| formula | symmetry | system | theory | surface energy [J m⁻²] |
|---|---|---|---|---|
| Lu2 Ni3 Si1 | P6$_3$/mmc | (10$\bar{1}$1) surface plane, ISPIN = 1 | r2SCAN | 1.8 |